Simulation summary

compound	symmetry	case	functional	remark	IP [eV]	measured
ZrSnS4	-	sheet	DFT-PBE	-	6.60	-
W2Mo2Se6TeS	-	sheet	DFT-r2SCAN	doubtful	5.43	-
In5P2As2Sb	Imm2	(100) slab, 6.6 Å film	PBE+D3(BJ)	-	4.87	-
In2O3	C2/c	(001) slab, 5.3 Å film	HSE06@PBE	-	8.08	In2O3 (Ia-3): ionisation energy = 8.15 eV
ZrTi3O8	Cmmm	(100) slab, 9.7 Å film	revPBE	-	7.12	-
Sn2SiGeS8	-	sheet	PBEsol+D3(BJ)	-	6.25	-
SnSi2	Imm2	(010) slab, 6.2 Å film, hydrogen-capped	WC	-	4.79	-
Cd2P3Cl	C2/c	(001) slab, 11.3 Å film	HSE06@PBE	-	5.45	-